Simulation summary

Formula  Case  Theory  Remark  Relative energy with respect to the wurtzite film [meV per formula unit]
GaN with dual cation substitution by Zn (8.33%) and Zr (8.33%) in the layered-hexagonal (h-BN-type) phase, layers held planar  on a wurtzite-phase (0001) template at -2% epitaxial strain, single quasirandom Ga40Zn4Zr4N48 supercell  HSE06 on r²SCAN+rVV10 geometries  not checked against measurements  545.7
AlN with dual cation substitution by Zn (8.33%) and Zr (8.33%) in the layered-hexagonal (h-BN-type) phase, layers held planar  on a wurtzite-phase (0001) template at +3% epitaxial strain, single quasirandom Al40Zn4Zr4N48 supercell  PBEsol  not checked against measurements  142.0